Calculated properties

Q: What does r2SCAN-D4/SMD//B3LYP-D4 give for the aqueous cleavage of the Si-O bond of Si(OH)F2-OSiH3 (a cluster model of SiO2) by water (4 further explicit waters, in pure water, associative path) (remark: this method missed its lab check)?
A: The G_rel of the reactant complex (RC) at 25 °C, with the infinitely separated reactants set to zero is 11.0 kJ/mol, the Gibbs free energy of the first transition state (Si-O bond formation) relative to the separated reactants at 25 °C is 27.5 kJ/mol, the Gibbs free energy of the first intermediate (adduct) relative to the separated reactants at 25 °C is 15.3 kJ/mol, the Gibbs energy ΔG of transition state 2 (transfer of hydrogen) relative to the infinitely separated reactants at 25 °C is 15.9 kJ/mol, the G(INT2, adduct) − G(separated reactants) at 25 °C is 9.5 kJ/mol and the Gibbs energy ΔG of transition state 3 (hydrogen transfer step) with respect to infinitely separated reactants at 25 °C is 31.8 kJ/mol.

Task: estimate the ωB97X-D3(BJ) result for the reactant complex of the gas-phase protolysis GaF3 + HBr → GaBrF2 + HF (singlet).
Answer: d(Ga–F) for the bond broken by the reaction 1.75 Å, Ga-F Mayer bond order (bond broken by the reaction) 0.97, d(H–Br) for the bond broken by the reaction 1.43 Å, H-Br Mayer bond order (bond broken by the reaction) 0.95, Ga–Br separation for the bond created by the reaction 2.62 Å and Mayer bond order of the Ga–Br bond formed in the reaction 0.36

Q: What does PBE0-D3(BJ)/SMD//B3LYP-D4 give for the aqueous cleavage of the Si-Si bond of SiF-Si under the dimer of a nine-atom cage cut from Si(100) and capped with H (a cluster model of silicon) by water (3 further explicit waters, in pure water, an alternative to the lowest path found, associative path) (remark: this method missed its lab check; rough, as a constrained structure stands in for a saddle)?
A: The effective activation Gibbs energy at 25 °C (maximum rise above the lowest preceding minimum, reactants included) is 95.0 kJ/mol.

Task: estimate the DLPNO-CCSD(T)/CBS//B3LYP-D4 plus ωB97M-V/SMD solvation result for H2O2 + SiH3(OH) → H2O + SiH2(OH)2 (in water) (undissociated species, c = 1 mol/L, pure H2O as implicit solvent only) (remark: checked against only a few measurements).
Answer: G(products) − G(reactants) at 25 °C -453.6 kJ/mol

Task: estimate the r2SCAN on HSE06 geometries result for a substitutional S impurity complexed with a substitutional C impurity (S_Ge–C_Ge) in diamond-cubic Ge (at the measured lattice, charge +1, spin 1/2, about C3v symmetry, nucleus: Ge with 1 C at 2.00 Å and 3 Ge at 2.46 to 2.50 Å, 2.0 Å from the atom with the most spin, mean of 3 alike).
Answer: spin density integrated over the atom's Voronoi cell -0.016 electrons

Q: What does PBEsol at r2SCAN's lattice give for Ga-site Mn complexed with Ga-site B (Mn_Ga–B_Ga) in wurtzite GaN (charge +1, C1 symmetry, local vibrational mode: the 3rd highest of 10) (remark: may lie within the host's longitudinal optical band)?
A: The harmonic wavenumber is 737 cm⁻¹.

Task: estimate the DFT (PBEsol) result for the band of the Mo-N stretch of N bonded to Mo and Si (mixed with the Si-N stretch of N bonded to Mo and Si; twist of NH2 bonded to two Si; one mode per cell) at the reacting site before the step N-MoF5* + N2H4 → N-MoF4(NHNH2)* + HF (earlier: MoF6 binds at N-H and loses F as HF; one surface proton had also moved) on β-Si3N4(0001) with 6.0 NH2 and 6.0 NH per nm² (1.5 nm² cell) (remark: not checked against measurements; rough, from few k-points).
Answer: integrated IR absorption intensity per cell, summed over both in-plane polarisations 44 km/mol

Q: What does r2SCAN meta-GGA give for Mn occupying an Al site at the coincidence-site-lattice Σ9 (221)[1-10] symmetric tilt boundary in CsCl-type RuAl (Al substitutional site, 2.6 Å off the boundary plane, 1 solute/0.80 nm²) (remark: not checked against measurements)?
A: The segregation energy relative to a substitutional site in bulk RuAl (negative = favorable segregation) is 0.08 eV.

Task: estimate the HSE06 on r2SCAN geometries result for an O atom (bonded to 1 In, 1 Ga and 1 Zn; 2.70 Å from the defect) at interstitial H (charge -1; as a hydroxyl; nearest metals Ga at 2.4 Å, Ga at 2.5 Å, In at 3.1 Å, Ga at 3.3 Å and Ga at 3.3 Å) in amorphous 1:2:1 indium-gallium-zinc oxide (remark: such values missed their lab check; a learned potential made the glass; metals trap two of the electrons, and in HSE06 such forms are almost never as stable as charge +1; includes a lasting rearrangement of the glass).
Answer: ¹⁷O QCC (C_Q) 4.70 MHz

Task: estimate the PBEsol on HSE06 geometries result for a substitutional Zn impurity complexed with a substitutional Se impurity (Zn_Si–Se_Si) in diamond cubic Si (charge +1, spin 1/2, about Cs symmetry, nucleus: Si with 4 Si at 2.36 to 2.37 Å, 3.82 Å from the atom with the most spin, mean of 2 alike) (remark: probably depends on the cell's size; the isotropic part lacks core polarization).
Answer: isotropic hyperfine constant a(²⁹Si) -6.23 MHz and b(²⁹Si) (A∥ = a + 2b) -3.27 MHz

Q: What does r2SCAN + one-dimensional multiphonon theory with HSE06 coupling give for O-site S complexed with O-site F (S_O–F_O) in alpha-quartz SiO2 in P3_221 (M_tot = 1 μ_B at q = 0, M_tot = 0 μ_B at q = -1, metastable state at q = -1) (remark: one charge is never the lowest (negative U); one vibration describes it poorly; near or past the s-wave limit, so it only shows fast capture; depends on where the coupling is taken; such values missed their lab check badly, and real capture can be far faster)?
A: The electron capture cross section by direct multiphonon emission at 300 K for the defect in charge state 0 is 4.2e-13 cm².

Q: What does r2SCAN+rVV10 give for an antipolar Pbca Hf0.5Zr0.5O2 (100) slab in vacuum (6 cation layers) (10.0 x 5.2 x 5.1 Å reference cell for hkl, interleaved Hf and Zr planes, top and bottom surfaces each with 2 NH3 adsorbed per 27 Å² cell) (remark: not checked against measurements; sensitive to the arrangement of H; the k-mesh can miss a band edge)?
A: The E_ea relative to the bulk conduction-band edge (mean of both sides) is 0.15 eV.

Q: What does PBEsol ΔSCF on r2SCAN+rVV10 geometries give for a Hf atom (bonded to 4 N, and to 2 O of the surface) of intact adsorbed Hf(NMe2)4 on surface-hydroxylated m-ZrO2(-111) (4.5 OH_br/nm²) (at a coverage of 0.75/nm²) (remark: not checked against measurements; a bond of the surface opens; less sure for a transition metal in a compound)?
A: The Hf 4f7/2 binding energy shift relative to Hf bonded to 4 N in gas-phase Hf(NMe2)4 is 0.22 eV.

Task: estimate the RPBE-D3(0) on r2SCAN+rVV10 geometries result for one H atom on a free-standing h-BN sheet, one layer thick, with a 21.8° tilt boundary of pentagonal and heptagonal rings containing B–B bonds (landed from the upper face, relaxed defect lacking up-down symmetry).
Answer: total m_spin 1 Bohr magnetons

Task: estimate the RPBE//rev-vdW-DF2 result for the elementary step SiH4(ads) + Cl(ads) → SiH3(ads) + HCl(ads) on NiSi(111) (Ni/Si termination) precovered with 6.9 Cl atoms/nm² (slab area 1.16 × 10⁻¹⁴ cm² per cell) (remark: the surface itself rearranges; DFT didn't follow the whole path).
Answer: reverse reaction barrier with respect to separately adsorbed products 1.53 eV

Task: estimate the r2SCAN meta-GGA result for C-site O complexed with a C antisite on the Si site (O_C–C_Si) in 3C-SiC (3C polytype, charge +2, C3v symmetry, atom: the defect's O, with 3 Si as neighbours).
Answer: on-site force constant along the stiffest axis (all other atoms fixed) 14.8 eV/Å², on-site IFC (intermediate axis, other atoms fixed) 14.6 eV/Å² and on-site force constant along the softest direction (all other atoms fixed) 10.6 eV/Å²

Q: What does HSE06 on r2SCAN geometries give for a Ga atom (bonded to 5 O at 1.90 to 2.03 Å) in a-InGaO (In:Ga = 1:2) (quenched sample no. 5, free of defects) (remark: such values missed their lab check; a learned potential made the glass; the sign means little, as η is near 1)?
A: The ⁷¹Ga C_Q is 16.5 MHz.

Q: What does optB88-vdW//rev-vdW-DF2 give for formation of cyclo[CCCHCHCHCH]* and H* from cyclo[CCHCHCHCHCH]* on the Ti5Si3(0001) facet with Si/Ti termination (remark: not checked against measurements; the program warned about an electronic state)?
A: The energy of reaction with all species adsorbed separately is -1.55 eV.

Q: What does HSE06 on r2SCAN+rVV10 geometries give for antipolar orthorhombic (Pbca) ZrO2 with N on 3.12% of the anion sites and Cl on 3.12% of the anion sites (relaxed lattice, Zr32O60N2Cl2 simulation cell) (remark: not checked against measurements)?
A: The highest occupied level relative to that of the polar Pca2_1 phase, aligned at the anions is 0.02 eV and the conduction band edge relative to that of the polar Pca21 phase, with levels aligned at the anions is -0.08 eV.

Task: estimate the r2SCAN meta-GGA result for interstitial Cl (Cl_i) in RuO2 in P4_2/mnm (most stable configuration, Cl on the site of a displaced O atom, 3 Ru and 8 O neighboring Cl, host O left off lattice positions) (remark: run without spin, though r2SCAN would give the crystal moments).
Answer: Cl vibrational energy ħω (lowest of three modes, frozen host lattice) 21 meV, second-lowest of the three local vibrational mode energies of Cl (host atoms fixed) 49 meV and highest Cl vibrational frequency ħω in the rigid-lattice approximation 61 meV

Q: What does r2SCAN meta-GGA give for Ge migration by the vacancy mechanism in NbN in P-6m2 (on N's site, paired with a vacancy of N) (remark: this method missed its lab check; a structure wasn't relaxed in its final electronic state)?
A: The activation energy of diffusion at a fixed vacancy concentration is 3.66 eV.

Task: estimate the r2SCAN meta-GGA result for a Zn atom (bonded to 5 O; 3.73 Å from the defect) at an O vacancy holding one H (charge -1; as H on metal; the missing O was bonded to 2 In and 2 Zn; nearest metals Zn at 1.7 Å, Zn at 2.0 Å, In at 2.1 Å, In at 2.1 Å and In at 3.1 Å) in amorphous In-Ga-Zn oxide (In:Ga:Zn = 1:1:2) (remark: not checked against measurements; a learned potential made the glass; it may ionize in a larger cell; metals trap two of the electrons, and in HSE06 such forms are almost never as stable as charge +1; without the cell's charged background, about 0.2 eV higher per unit of positive charge; with the core hole its sign may differ).
Answer: initial-state contribution to the Zn 1s binding energy shift from the average over Zn atoms in the defect-free film -0.24 eV and initial-state contribution to the Zn 1s binding energy shift, referenced to the same atom with no defect present -0.33 eV

Task: estimate the LAK on r2SCAN geometries result for an O atom (bonded to 3 In; 3.28 Å from the defect) at an O vacancy (charge +2; the missing O was bonded to 3 In; nearest metals In at 2.1 Å, In at 2.1 Å, In at 2.7 Å, Zn at 3.0 Å and In at 3.8 Å) in a-InZnO (In:Zn = 5:1) (remark: such values missed their lab check; a learned potential made the glass).
Answer: ¹⁷O QCC (C_Q) -3.84 MHz

Q: What does RPBE ΔSCF on r2SCAN+rVV10 geometries give for a Cu atom (in C5H7CuO2; bonded to 2 O, and to 3 Ir of the surface) of the adsorbed product of the step Cu(acac)2 → Cu(acac)* + acac* on bare Ir(111) (coverage 0.98 per nm²) (remark: not checked against measurements; the product may have lower forms; less sure for a transition metal in a compound)?
A: The core-level Cu 2p3/2 binding-energy shift (relative to Cu bonded to 2 O and 2 C in gaseous Cu(hfac)(vtms), after adding the adsorbate-free surface's work function) is -2.48 eV.